formula; space group; system; functional; remark; result
H adatom on the bare β-Si3N4(10-10) surface; -; adsorbate loading of 0.76 per nm²; r²SCAN+rVV10; not checked against measurements; "E_slab+ads − E_slab − E_ads,free -3.87 eV; adsorption energy with respect to 1/2 H2(g) -1.53 eV"
ionizing electron–RuF2(NH2) collision in the gas phase that yields the RuF2 cation, a neutral NH2 fragment and 2 free electrons; -; -; CCSD(T)//ωB97X-D3(BJ); "not checked against measurements; a ground state's spin is unsure"; thermochemical onset at 0 K 12.55 eV
F-43m InAs host with sulfur incorporated at 3.7% of the arsenic lattice positions (6.6×10²⁰ cm⁻³); -; neutral dopants in a periodic supercell, lattice constants fixed at the undoped r2SCAN+rVV10 values, without SOC; TASK on r²SCAN geometries; not checked against measurements; "folding-corrected band slope dE/dk at the Fermi surface relative to the undoped band's 0.97; unfolded-band spectral weight at k_F 91 %; site-projected band weight on S (Fermi surface) 2.9 %; replaced-atom character of the undoped band at the Fermi surface 1.6 %"
vacant O site near the interface of amorphous Al2O3 on bixbyite-phase In2O3(001); -; 7.3 Å into the bixbyite In2O3 from interface 1, total charge 0, reaction: the O vacancy + H2 → 2 H on its cations; r2SCAN; "one path at one site in one model; an end point may not be fully relaxed; may include a change elsewhere in the stack; only H's modes are counted; not checked against measurements"; "zero-point energy contribution to the forward reaction barrier for hydrogen (¹H) -0.141 eV; ΔZPE of the forward barrier for D -0.100 eV; ΔZPE‡_rev (H) -0.079 eV; zero-point vibrational energy correction to the reverse activation barrier, deuterium isotope -0.056 eV; change in reaction energy due to zero-point energy, for hydrogen -0.062 eV; ΔZPE of reaction for D -0.044 eV"
Ca/Zr co-doped zinc-blende Al0.75Sc0.25N (2.08% Ca and 2.08% Zr, as fractions of cation sites); -; zero pressure, one Al34Sc12ZrCaN48 SQS; LDA; not checked against measurements; energy referenced to the wurtzite polymorph 112.4 meV per formula unit
single Ti adatom on free-standing monolayer h-BN with an H-terminated six-atom ring vacancy (6 rim atoms, one H each); -; -; RPBE on r²SCAN+rVV10 geometries; "not checked against measurements; an electronic state is unsure; assumes that the spin changes freely"; out-of-plane migration barrier through the layer from the landing site 0.36 eV
pyridine adsorbed on bare bixbyite Y2O3(111); -; coverage 0.52 per nm², intact; ωB97M-V//r²SCAN+rVV10; -; E_slab+ads − E_slab − E_ads,free -1.49 eV
CH3N(CH)NH2/Ni(111) adsorption system; -; -; rev-vdW-DF2; -; "net atoms-in-molecules (AIM) charge of the adsorbate -0.05 e; ΔΦ upon adsorption (1 adsorbate per 0.85 nm²) -1.75 eV; top harmonic vibrational frequency of the adsorbed species 3319 cm⁻¹"
antiphase boundary on (0 0 1) with displacement vector 1/2[1 0 0] in fluorite AuAl2; -; -; RPBE; not checked against measurements; APB energy 0.618 J m⁻²
bare Ru(0001); -; "surface Ru atom (bonded to H and 9 Ru; level with the adsorbate-free surface's top heavy atom; one of 2 alike) beside reacted SiHMe3 (split into C3H9Si (on Ru) and H (on Ru)), coverage 0.99 per nm²"; PBEsol ΔSCF on r²SCAN+rVV10 geometries; "its lab check passed, but had no case like this; other products may be lower"; "binding energy E_b of the ruthenium 3d5/2 level with respect to the Fermi energy after calibration to one experimental line 279.71 eV; Ru 3d5/2 binding energy shift relative to the substrate peak -0.29 eV"
adsorbed Mo(HI)(NH) on β-phase Mo2N(001) with a mixed Mo–N termination; -; -; rev-vdW-DF2; -; "net atoms-in-molecules (AIM) charge of the adsorbate -0.39 e; ΔΦ upon adsorption (1 adsorbate per 1.08 nm²) -0.42 eV; top harmonic vibrational frequency of the adsorbed species 3376 cm⁻¹"
interstitial O2 molecule in 4:1:1 amorphous In-Ga-Zn oxide (ratio In:Ga:Zn); -; site bordering a void, geometry at charge 0: spin-triplet O2, one O without metal bonds, the other with d(O–In) = 2.48 Å; HISS; "a learned potential made the glass; not checked against measurements, and a related check on crystals missed; one site in one model; includes a lasting rearrangement of the glass"; effective Hubbard correlation energy U of the defect 0.37 eV
hydroxylated monoclinic ZrO2(-111), with 4.5 bridging OH per nm²; -; "Zr atom (in C6H18N3O3Zr; bonded to 3 N, and to 2 O of the surface) of the adsorbed product of the step O-Zr(NMe2)3* + O3 → O-Zr(NMe2)2(NMeCH2-OOOH)* (earlier: Zr(NMe2)4 binds at O-H and loses NMe2 as HNMe2), coverage 0.75 per nm²"; r²SCAN+rVV10; the product may have lower forms; "distance from Zr to its nearest bonded N neighbour 2.09 Å; Zr-N bond length (max) 2.23 Å; closest Zr–O contact distance to the surface 1.91 Å; max. Zr-O bond length (adsorbate-substrate) 2.20 Å; height along the surface normal, measured from the adsorbate-free slab's topmost heavy atom 1.2 Å"
a rearranged form of bare β-Ga2O3(010), after replacing 10.2 O per nm² by S; -; 1.37 nm² cell; HSE06//r²SCAN+rVV10; a rebuilt layer, which a real surface needn't reach; vacuum potential energy step change from the unmodified surface, relative to the deep-slab potential -0.36 eV
GaF3(01-12) with a single GaF3 unit added; -; reaction Ga* + F* + Sn(acac)2(g) → Ga(acac)* + SnF(acac)(g) at the added Ga atom (originally bonded to 6 F), cell area 2.01 nm²; ωB97M-V//r²SCAN+rVV10; not checked against measurements; ΔE_uptake of the ligand -1.13 eV
missing O atom with N added, near the boundary of amorphous Al2O3 on amorphous InGaZn4O7; -; at a depth of 0.1 Å in amorphous Al2O3 from interface 1; HSE06; "one site in one model; this method missed its lab check"; 14N isotropic hyperfine interaction at the main spin-bearing atom, charge state +2 37.3 MHz
gaseous MoCl4I⁻; -; triplet, anion of: tetrachloroiodomolybdenum; B2GP-PLYP-D3(BJ)//ωB97X-D3(BJ); the singlet is spin-contaminated, so the true gap is probably about twice this; electronic energy of the singlet state with respect to the triplet state 0.36 eV
the reaction CNH* → NH* + C* on Si-terminated Mo5Si3(110); -; -; optB88-vdW//rev-vdW-DF2; not checked against measurements; ΔE_rxn (species adsorbed separately) -0.58 eV
reaction Ir(CH2CHCH2)(CO)3* + O* → Ir(CH2CHCH2)(CO)2* + CO2* on the Ir(211) surface; -; -; rev-vdW-DF2; this method puts whole depositions too far uphill; ΔE_rxn (species adsorbed separately) -1.17 eV
gaseous In(OAc)3; -; name: tris(acetato)indium; ωB97X-D3(BJ); -; vibrational zero-point energy 4.226 eV
RuAl; Pm-3m; randomly placed Al vacancies, 6.1 per 100 lattice sites, or 12% of the Al sites; PBEsol; run without spin, though such a defect may be magnetic; N(E_F) 0.87 states/(eV atom)
YCBr; C2/m; r2SCAN structure, axes b < a < c; LAK; without dispersion, so weakly bound layers or chains may lie too far apart; average carrier speed at the Fermi level 7.32 ×10⁵ m/s
amorphous SiO2 with an amorphous HfO2 overlayer; -; "O atom (bonded to 3 Hf at 1.97 to 2.09 Å; 3.8 Å from the defect's centre; 3.2 Å into the amorphous HfO2 from the interface) at an O vacancy (charge +1; spin moment 1 μB; 5.5 Å into the amorphous HfO2 from the interface) in a stack"; PBEsol ΔSCF on HSE06 geometries; "atoms' shifts narrowly missed their lab check; one small model of the interface; the mean of any spin-split line"; XPS binding-energy shift of O 1s from the same atom's defect-free value 0.26 eV
single Cu adatom on Ta(110) with Sb in a quarter of its top layer; -; -; r²SCAN+rVV10; the added element's arrangement is assumed; "d_TS(ad–Ta), shortest, lowest-barrier hop 2.45 Å; Δz from the clean surface's topmost atom, at the saddle point of the hop with the lowest activation energy 1.36 Å; q_Bader at the saddle point of the easiest hop -0.34 e; abs(μ_spin) on the adatom (Hirshfeld, easiest-hop saddle) 0.00 μ_B"
reaction in which H2O2 in water oxidizes the indium–phosphorus bond of the InP model cluster In(OH)2(H2O)-PH2; -; 3 more waters included explicitly, 1 mol dm⁻³ etchant, oxidation proceeds stepwise; ωB97M-V/C-PCM//B3LYP-D4; "this method missed its lab check; probably too high, as this functional overestimates saddles with a long O-O bond; the metal has fewer neighbors than in many solids, so may react far more easily than its film; the metal may hold too few waters; ωB97M-V's barriers on metals are below measured ones"; "Δ‡G at 25 °C (greatest increase from the reactants or any preceding local minimum) 135.1 kJ mol⁻¹; log10 of the per-bond transition state theory rate in s⁻¹ at 25 °C in 1 M etchant -10.9"
oxygen vacancy close to the interface between amorphous Al2O3 and (-201) β-Ga2O3; -; 6.0 Å into the β-Ga2O3 from interface 1, total charge 0, reaction: the O vacancy + H2 → 2 H on its cations; r²SCAN + harmonic transition-state theory; "one path at one site in one model; only H's modes are counted, with one too many at the saddle; no tunnelling; not checked against measurements"; "hydrogen-to-deuterium isotope effect on the backward reaction rate at 125 °C 0.8; hydrogen-to-deuterium isotope effect on the backward reaction rate at 400 °C 0.8"
amorphous oxide of Ga and Zn in the atomic ratio 5:1; -; Ga atom (bonded to 4 O at 1.82 to 1.86 Å) (the higher in coupling of 2 such), quenched, defect-free, sample ID 2; r²SCAN with semicore states; "such values missed their lab check; a learned potential made the glass"; ⁷¹Ga QCC (C_Q) 15.4 MHz
gaseous SiMe3(tBu); -; -; PBE0-D3(BJ); -; "min. d(Si-C) (central atom–ligand) 1.877 Å; largest Si-C separation between central Si and a ligand C 1.906 Å; IAO partial charge of the central Si atom 1.15 e; Bader charge of the central Si atom 2.82 e"
low-density a-InGaZnO4 (ρ = 5.53 g/cm³); -; "O atom (bonded to 2 Ga and 1 Zn; 3.85 Å from the defect) at an O vacancy holding one H (charge +1; as H on metal; the missing O was bonded to 1 In, 1 Ga and 1 Zn; nearest metals Zn at 1.9 Å, In at 2.1 Å, Ga at 2.7 Å, Zn at 3.4 Å and Zn at 3.4 Å)"; r2SCAN; "not checked against measurements; a learned potential made the glass; includes a lasting rearrangement of the glass; without the cell's charged background, about 0.2 eV higher per unit of positive charge; with the core hole its sign may differ"; "initial-state O 1s core-level binding energy shift relative to the O average in the defect-free film 0.30 eV; initial-state O 1s core-level shift (CLS) from the same atom's binding energy in the pristine structure 0.09 eV"
Al; Fm-3m; cleavage through a sheet of interstitial H in the (111) plane, 29.04 H per nm² or 2 per primitive cell of the plane, neutral cell, cut between atomic planes 2.30 Å apart; r2SCAN; the guests by themselves already part the crystal; unrelaxed W_sep at large separation 1.673 J m⁻²
substitutional P on the Ta site 0.6 Å below the N-terminated ε-TaN(10-11) surface; -; phosphorus relaxes away from the ideal site; BEEF-vdW on rescaled rev-vdW-DF2 geometries; "the same calculation in rev-vdW-DF2 missed its lab check on pure metals; reference state: metastable, as a structure with a displaced host atom lies lower"; E_seg (vs. equivalent site 3.7 Å deep, negative when this site is preferred) -4.51 eV
*AlH(CH3)2Cl + *TaCl4 → *Ta(CH3)Cl4 + *AlH(CH3)Cl on Al-terminated Al3Ta(110); -; -; r²SCAN+rVV10//rev-vdW-DF2; "this method puts whole depositions too far uphill; the program warned about an electronic state"; ΔE_rxn (species adsorbed separately) 0.31 eV